Simulation summary

Compound	System	Functional	Remark	Triplet-to-singlet electronic energy change [eV]
gaseous ZrCp⁻	triplet, anion of: (cyclopentadienyl)zirconium	B2GP-PLYP-D3(BJ)//ωB97X-D3(BJ)	the singlet is spin-contaminated, so the true gap is probably about twice this	0.25
gaseous RhCp(SMe2)	name: (cyclopentadienyl)(dimethyl sulfide)rhodium	r2SCAN-D4//ωB97X-D3(BJ)	a ground state's spin is unsure	0.07
gaseous Ru(dmae)⁺	triplet, cation of: (2-dimethylaminoethoxo)ruthenium	ωB97M-V//ωB97X-D3(BJ)	the singlet is spin-contaminated, so the true gap is probably about twice this	0.31
gaseous Zr(NEtMe)⁻	triplet, anion of: (ethylmethylamido)zirconium	ωB97M-V//ωB97X-D3(BJ)	the singlet is spin-contaminated, so the true gap is probably about twice this	0.27
gaseous Bi(SH)	name: (sulfanyl)bismuth	B2GP-PLYP-D3(BJ)//ωB97X-D3(BJ)	the singlet is spin-contaminated, so the true gap is probably about twice this	0.25
gaseous MoCl4(NEtMe)⁻	triplet, anion of: tetrachloro(ethylmethylamido)molybdenum	B2GP-PLYP-D3(BJ)//ωB97X-D3(BJ)	the singlet is spin-contaminated, so the true gap is probably about twice this	0.36
gaseous ZrMe(OMe)	name: methoxo(methyl)zirconium	B2GP-PLYP-D3(BJ)//ωB97X-D3(BJ)	the singlet is spin-contaminated, so the true gap may differ much; a ground state's spin is unsure	0.01
gaseous Rh(CO)(NH3)⁺	triplet, cation of: ammine(carbonyl)rhodium	B2GP-PLYP-D3(BJ)//ωB97X-D3(BJ)	the singlet is spin-contaminated, so the true gap may differ much; a ground state's spin is unsure	0.21
gaseous Si(NsBu2)⁻	triplet, anion of: (di-sec-butylamido)silicon	B2GP-PLYP-D3(BJ)//ωB97X-D3(BJ)	the singlet is spin-contaminated, so the true gap may differ much; a ground state's spin is unsure	0.10
gaseous Si(NCO)⁻	triplet, anion of: (isocyanato)silicon	B2GP-PLYP-D3(BJ)//ωB97X-D3(BJ)	the singlet is spin-contaminated, so the true gap is probably about twice this	0.21
gaseous AuI2⁺	triplet, cation of: gold diiodide	B2GP-PLYP-D3(BJ)//ωB97X-D3(BJ)	the singlet is spin-contaminated, so the true gap is probably about twice this; a ground state's spin is unsure	0.02
gaseous Ir(cod)⁻	triplet, anion of: (1,5-cyclooctadiene)iridium	B2GP-PLYP-D3(BJ)//ωB97X-D3(BJ)	-	0.17
gaseous W(OH)2	name: dihydroxotungsten	B2GP-PLYP-D3(BJ)//ωB97X-D3(BJ)	the singlet is spin-contaminated, so the true gap is probably about twice this; a ground state's spin is unsure	0.28
gaseous MoCpCl(CO)	name: carbonylchloro(cyclopentadienyl)molybdenum	PBE0-D3(BJ)//ωB97X-D3(BJ)	the singlet is spin-contaminated, so the true gap is probably about twice this	0.20
gaseous Si(NC4H8)⁻	triplet, anion of: (pyrrolidino)silicon	B2GP-PLYP-D3(BJ)//ωB97X-D3(BJ)	the singlet is spin-contaminated, so the true gap may differ much; a ground state's spin is unsure	0.12
gaseous RuF2(NH2)⁺	triplet, cation of: amidodifluororuthenium	r2SCAN-D4//ωB97X-D3(BJ)	the singlet is spin-contaminated, so the true gap is probably about twice this	0.28
gaseous Ta(NEtMe)	name: (ethylmethylamido)tantalum	r2SCAN-D4//ωB97X-D3(BJ)	the singlet is spin-contaminated, so the true gap is probably about twice this	0.31
gaseous IrI	name: iridium monoiodide	B2GP-PLYP-D3(BJ)//ωB97X-D3(BJ)	the singlet is spin-contaminated, so the true gap is probably about twice this	0.37
gaseous ZrCpCl	name: chloro(cyclopentadienyl)zirconium	PBE0-D3(BJ)//ωB97X-D3(BJ)	the singlet is spin-contaminated, so the true gap is probably about twice this	0.15
gaseous TiCl(OMe)2⁻	triplet, anion of: chlorodimethoxotitanium	r2SCAN-D4//ωB97X-D3(BJ)	the singlet is spin-contaminated, so the true gap may differ much; a ground state's spin is unsure	0.03
gaseous NbBr3	name: niobium tribromide	ωB97M-V//ωB97X-D3(BJ)	the singlet is spin-contaminated, so the true gap is probably about twice this	0.20
gaseous WCl5(OMe2)⁻	triplet, anion of: pentachloro(dimethyl ether)tungsten	r2SCAN-D4//ωB97X-D3(BJ)	the singlet is spin-contaminated, so the true gap is probably about twice this	0.33
gaseous V(OiPr)2⁻	triplet, anion of: diisopropoxovanadium	PBE0-D3(BJ)//ωB97X-D3(BJ)	the singlet is spin-contaminated, so the true gap is probably about twice this	0.38
gaseous IrCl(NH2)⁺	triplet, cation of: amidochloroiridium	ωB97M-V//ωB97X-D3(BJ)	the singlet is spin-contaminated, so the true gap is probably about twice this	0.18